Simulation summary

Crystal	Space group	Functional	Remark	Highest phonon wavenumber at q = 0 (without LO–TO splitting) [cm-1]
BaPdInGa	R3m	WC	without LO-TO splitting	179